Computed values

* CdSc2O4 [#227]: DFT (r2SCAN) formation energy -3.14 eV per atom